Computed values

PET-MAD (a learned potential) gives a (10-13) grain boundary in Ru, second form, with C in hole 1 and S for its tight atom a grain boundary segregation energy per defect of -1.03 eV, a grain-boundary energy γGB of -0.567 J/m² and a GB excess volume of 0.790 Å.